Calculated properties

Formula	Space group	Case	Functional	Bader charge of Zr (mean over 2 atoms 1.9 Å from the defect's centre) [e]	Bader charge of O (mean over 2 atoms 2.7 Å from the defect's centre) [e]	Bader charge of Zr (one atom 2.7 Å from the defect's centre) [e]	Bader charge of O (mean over 3 atoms 2.9 Å from the defect's centre) [e]	Bader charge of O (mean over 2 atoms 3.0 Å from the defect's centre) [e]	Bader charge of Zr (one atom 3.2 Å from the defect's centre) [e]
monoclinic ZrO₂	P2₁/c	complex formed by N incorporated on the O sublattice and an O monovacancy (N_O–V_O), charge +1, on the O site with 3 Zr at 2.05 to 2.16 Å and the O site with 4 Zr at 2.15 to 2.27 Å	r²SCAN	2.56	-1.33	2.64	-1.34	-1.33	2.63